Within PET-MAD-S 1.6+D3(BJ) (machine-learned potential), SrGa<sub>2</sub>H<sub>6</sub> (R3m) (on the lattice of RaGa2H6) (remark: without LO-TO splitting) is found to have a highest optical phonon frequency at Γ of 1804 cm^-1.